(221)-oriented Hf₂NbIn surface [Cmcm]; r2SCAN; surface energy σ 1.83 J/m^2
Zr₃PdC [Cmcm], temperature: 300; Boltzmann equation in PET-MAD, on a structure that the potential relaxed and DFT didn't (remark: without scattering by electrons; metallic, and in good metals electrons carry most of the heat; the lattice part leaves out scattering by electrons, so may be too high); MLIP-based phonon thermal conductivity in the b direction at 300 K from Boltzmann transport theory 3.16 W/(m K); c-axis lattice thermal conductivity at 300 K from the Boltzmann transport equation with a machine-learned potential 6.75 W/(m K)
PbIn₂S₄ [Pnma]; HSE06 with spin-orbit coupling where it matters, over all directions; conduction-band effective mass 0.84 m0
ZrSeS [P3m1]; r²SCAN+rVV10; phonon thermal conductivity κph in the direction where it is highest, from the Boltzmann equation with r2SCAN at 300 K 12.56 W/(m K)